Calculated properties

According to MACE-MPA-0 (machine-learned potential), CaCo$_{2}$O$_{5}$Sr (space group Pmmm) (-2.4% equibiaxial strain in (001), other strain components zero) has an energy relative to the unstrained cell of 12.30 meV/atom and a mean in-plane stress, positive in tension of -6.968 GPa.